First-principles data

| compound | space group | case | lab value | method | remark | result |
|---|---|---|---|---|---|---|
| LaLi | Pm-3m | - | - | DFT-PBEsol | - | average volume per atom 27.7 A^3/atom |
| KNaF$_{2}$ | R$\bar{3}$m | - | - | CHGNet 0.3.0 (machine-learned potential) | - | average volume per atom 16.5 A^3/atom |
| W$_{3}$GeSi$_{5}$ | Fmm2 | +4.5% equibiaxial strain in (001) | - | DFT-PBEsol | - | strain energy per atom 79.59 meV atom⁻¹; ⟨σ$_{∥}$⟩ (tension positive) 19.10 GPa |
| Ti$_{8}$C$_{5}$ | R$\bar{3}$m | - | - | DFT-PBE | - | average volume per atom 12.4 A^3/atom |
| Mn$_{3}$ZnF$_{8}$ | P$\bar{4}$2m | - | - | DFT-PBEsol | - | largest single-site spin moment (m$_{max}$) 4.466 μB |
| WPtSe$_{2}$Te$_{2}$ | P3m1 | - | - | LDA+SOC | doubtful: it includes the strain energy of another functional's geometry | formation enthalpy -0.10 eV/atom |
| MoAg$_{6}$ | Fm$\bar{3}$m | - | - | vdW-DF | - | net magnetic moment μ 0.58 μB per atom |
| CoNi$_{3}$ | P6$_{3}$/mmc | - | - | DFT-PBEsol | - | formation enthalpy 0.02 eV/atom |
| InGaSe$_{2}$ | - | ultrathin sheet | - | PBE+D3(BJ) | - | formation enthalpy -0.45 eV/atom |
| HfTiSi$_{2}$ | P2$_{1}$/m | - | - | r2SCAN+SOC | doubtful: it includes the strain energy of another functional's geometry | formation enthalpy -0.81 eV/atom |
| manganese aluminum niobium sulfide Mn2AlNbS6 | R3 | - | - | PET-OMat-S (machine-learned potential) | - | elastic constant C$_{11}$ 65.12 GPa; elastic constant C$_{12}$ 62.43 GPa; elastic constant C$_{13}$ 16.81 GPa; elastic constant C$_{33}$ 53.92 GPa; elastic constant C$_{44}$ 15.77 GPa |
| Ru$_{2}$GeSi | P4/mmm | under an applied pressure of 8 GPa | - | LDA (VWN) | - | electronic density of states near the Fermi level (within about 0.2 eV) 0.151 states/eV per atom; average v$_{F}$ 8.575 10⁵ m/s |
| MgAl$_{2}$N$_{2}$F$_{2}$ | F$\bar{4}$3m | - | - | DFT-r2SCAN | - | unit-cell edge length a 8.475 Å; crystal density 3.148 g/cc; mean NN distance 1.959 Å |
| 2H-carborundum | - | initial structure: wurtzite | SiC (cubic, F-43m): smallest direct gap 6.0 eV (300 K) | vdW-DF-C09 | - | calculated direct band gap 3.890 eV |
| TiSn$_{2}$S$_{6}$ | P$\bar{3}$m1 | - | - | PBE+D3(BJ) | - | average volume per atom 21.2 A^3/atom |
| LiGdGeO$_{4}$ | Pnma | - | - | PBE+U | - | unit-cell edge length a 11.34 Å; lattice parameter b 6.494 Å; lattice parameter c 5.135 Å |
| Pb$_{2}$ScVO$_{6}$ | Amm2 | - | - | DFT-r2SCAN | - | direction-averaged hole mass m$_{h}$ (harmonic mean) 0.593 m₀; Hill-averaged shear modulus G$_{H}$ 36.69 GPa; modulus of elasticity (Hill average) 95.87 GPa; ν (Hill average) 0.307; longitudinal wave velocity of the polycrystalline aggregate 4.234 km s⁻¹ |
| WSSe | R3m | - | - | r2SCAN+D3(BJ) | - | mean NN distance 2.448 Å; mean distance between the tungsten site and the 6 closest atoms 2.467 Å |
| B2 cobalt monoaluminide | Pm$\bar{3}$m | uniaxially strained by +1.5% along [001] | - | DFT-PBEsol | without LO-TO splitting | maximum zone-center phonon frequency (no LO-TO splitting) 339 cm⁻¹ |
| NiCuAl$_{2}$ | P4mm | keeping the PtCuAl$_{2}$ lattice | - | DFT-PBEsol | - | electronic density of states near the Fermi level (within about 0.2 eV) 0.459 states/eV per atom; average v$_{F}$ 6.554 10⁵ m/s |
| InAlN2 | P3m1 | +1.6% biaxial strain in the (0001) plane | Al0.5In0.5N (alloy, wurtzite, P63mc): optical gap 2.56 eV (film, sputtered on sapphire, degenerate n-type 10^20-10^21 cm-3, Burstein-Moss shifted) | PBE0 | - | calculated VBM–CBM gap 2.79 eV |
| GaBNAs | P$\bar{6}$m2 | under an applied pressure of 0.5 GPa | - | PBE+D3(BJ) | - | average volume per atom 16.8 A^3/atom |
| Li$_{2}$ScCoF$_{7}$ | Imma | - | - | PBE+U | - | largest single-site spin moment (m$_{max}$) 2.780 μB |
| InGaS$_{2}$ | R3m | - | - | PBE+D3(BJ) | - | average volume per atom 23.7 A^3/atom |
| MgGeSb$_{2}$ | Pna2$_{1}$ | - | - | DFT-PBE | - | direction-averaged hole mass m$_{h}$ (harmonic mean) 0.102 m₀ |
| InGa$_{2}$P$_{3}$ | P3m1 | under an applied pressure of 8 GPa | - | DFT-PBE | doubtful | average electron effective mass 0.21 m₀ |
| HgZn$_{3}$S$_{2}$Se$_{2}$ | Amm2 | - | - | DFT-PBEsol | - | average electron effective mass 0.08 m₀ |
| FePd2Pt | Fmmm | spins ferromagnetic | - | DFT-PBE | - | net magnetic moment μ 1.00 μB per atom |
| B$_{2}$NP | P$\bar{6}$m2 | - | - | GFN1-xTB (tight binding) | doubtful: it relaxed to a cell whose proportions differ from the given one's by over 8% | average volume per atom 11.7 A^3/atom |
| LuGa3 | Pm-3m | - | - | optB88-vdW | - | electronic density of states near the Fermi level (within about 0.2 eV) 0.369 states/eV per atom; average v$_{F}$ 8.130 10⁵ m/s |
| GaAl$_{3}$Sb$_{4}$ | Pmm2 | under an applied pressure of 8 GPa | - | DFT-PBEsol | - | crystal density 6.257 g/cc; mean NN distance 2.719 Å; d$_{min}$(Al–first shell) 2.718 Å; longest Al bond length in the first coordination shell 2.880 Å; ΔV/V$_{0}$ -24.00 % |
| Al2SbP | P-4m2 | on the lattice of Al2SbAs | - | DFT-PBE | - | calculated VBM–CBM gap 0.59 eV |